First-principles data

Sn2RhMg (space group C2/m), (10-1) face / DFT (r2SCAN) / surface energy per unit area: 0.91 J/m^2
YCdScTe4 (space group Imma), (110) surface / r2SCAN+rVV10 / surface energy per unit area: 0.54 J/m^2
MgGe30TcTe32 (space group Cm) / r2SCAN+rVV10 / bulk modulus K: 40 GPa
MnScSi (space group Pnma) / DFT (r2SCAN) / elastic shear modulus: 73 GPa / E: 172 GPa
Tl2SrO2 (space group P63mc) / hybrid DFT (HSE06) / theoretical E_g (direct): 2.55 eV / bandgap calculated with spin–orbit coupling (SOC): 2.38 eV
Th5NiO8 (space group P-3m1), neutral vacant oxygen site / DFT (r2SCAN) / change in total cell magnetization due to one vacancy: -1.25 Bohr magnetons
In3DyO6 (space group I212121) / an optimally tuned hybrid (PBE-based) (remark: 4f levels left out) / theoretical direct–fundamental bandgap difference (optimally tuned hybrid functional): 0.02 eV / optimally tuned short-range exact-exchange fraction: 23.6 % / mean-square spread of the Wannier orbital chosen for optimal tuning: 1.20 Å²
SnPbSeS (space group Cm) / vdW-DF3-opt2 / atomic volume: 26.2 Å^3/atom
CuScTe2 (space group P3m1) / r2SCAN+rVV10 / atomic volume: 25.6 Å^3/atom
sodium zinc orthosilicate (space group Pc) / hybrid DFT (HSE06) / theoretical E_g (direct): 5.23 eV / ρ: 3.35 g/cm3 / formation energy ΔE_cp relative to the most competing phases: -25 meV/atom [observed: density = 3.4 g/cm³ (single crystal)]
Li3In3SiTe4Se4 (space group P-4), (102) surface / r2SCAN+rVV10 (remark: may be polar) / surface energy per unit area: 0.52 J/m^2
LaCuTeSe (space group P21/c) / r2SCAN+rVV10 / magnetization M: 0.00 μB/atom
SrPbTe2 (space group R-3m), (0001) surface / r2SCAN+rVV10 / surface energy per unit area: 0.49 J/m^2
CoBe4CuO6 (space group P63/mmc) / r2SCAN+U / atomic volume: 7.8 Å^3/atom
VK2SbS5 (space group P21/m) / r2SCAN+rVV10 / enthalpy of formation: -1.03 eV atom⁻¹
B1 yttrium monobismuthide / DFT (r2SCAN) / magnetization M: 0.00 μB/atom
Pt2Sb3Te (space group P21), temperature: 1200 / PET-MAD, by classical dynamics at 300 K / α_L(300 K) from MD with a universal MLIP: 7.7 10⁻⁶/K
Ba2C3 (space group C2/m), (001) surface, slab: large / the study of adsorption in HSE06+D4 (starting from r2SCAN's structures) / energy of adsorption of oxygen from D4-corrected HSE06: 0.07 eV / energy of adsorption of sulfur from D4-corrected HSE06: -1.86 eV / ΔE_O* − ΔE_S* at the HSE06-D4 level: 1.93 eV
RhTa6Se2 (space group I4/mmm) / r2SCAN+rVV10 / magnetization M: 0.00 μB/atom
Sn9PtCs4 (space group P4/nmm) / r2SCAN+rVV10 / enthalpy of formation: -0.32 eV atom⁻¹
NiCu2O4 (space group C2/c) / PET-OMat corrected by r2SCAN+U, by classical dynamics (remark: an upper limit) / base-10 logarithm of the tracer self-diffusion coefficient of copper at 600 K with no defects introduced (value or upper bound): -8.09 log₁₀ of cm²/s / log₁₀ σ_Cu (ionic, 600 K, perfect crystal, MD with DFT-corrected potential, value or upper limit): -3.13 S/cm
AuCa (space group Pnma) / DFT (r2SCAN) / elastic shear modulus: 22 GPa / E: 58 GPa
HfTiMoO7 (space group P21/m) / r2SCAN+rVV10 / enthalpy of formation: -2.94 eV atom⁻¹
orthorhombic CaTiO3 (space group Pnma), (121) surface / DFT (r2SCAN) / surface energy per unit area: 1.17 J/m^2